Simulation summary

antipolar Pbca Hf0.5Zr0.5O2 (100) slab in vacuum (6 cation layers), 10.0 × 5.2 × 5.1 Å indexing cell, Hf,Zr alternating planes, 2 N for 3 O, 1× on each face per 27 Å² / r2SCAN+rVV10 (remark: not checked against measurements) / deviation of the cation interplanar spacing d_1,2 from its bulk value (planes indexed from the higher-vacuum-level surface): -0.8 % / deviation of the cation interplanar spacing d_2,3 from its bulk value (planes indexed from the higher-vacuum-level surface): -0.7 % / deviation of the cation interplanar spacing d_3,4 from its bulk value (planes indexed from the higher-vacuum-level surface): 0.0 % / deviation of the cation interplanar spacing d_4,5 from its bulk value (planes indexed from the higher-vacuum-level surface): -0.4 % / deviation of the cation interplanar spacing d_5,6 from its bulk value (planes indexed from the higher-vacuum-level surface): -8.7 %
freestanding GaN thin film with (0001) orientation and 6 cation layers derived from the wurtzite structure (P63mc), 2×2 surface unit cell (35 Å²) with 1 each of OH⁻ and H⁺ adsorbed on the positive and negative sides, respectively / r2SCAN+rVV10 (remark: not checked against measurements; without spin, though a triplet is lower in r2SCAN+rVV10; it may have no barrier to the lower form; only metastable) / relaxation of the metal-layer spacing d_1,2 compared with the bulk crystal (first layer on the positive side of the polarization): 0.3 % / relaxation of the metal-layer spacing d_2,3 compared with the bulk crystal (first layer on the positive side of the polarization): -0.3 % / relaxation of the metal-layer spacing d_3,4 compared with the bulk crystal (first layer on the positive side of the polarization): -0.5 % / relaxation of the metal-layer spacing d_4,5 compared with the bulk crystal (first layer on the positive side of the polarization): -0.3 % / relaxation of the metal-layer spacing d_5,6 compared with the bulk crystal (first layer on the positive side of the polarization): 0.2 %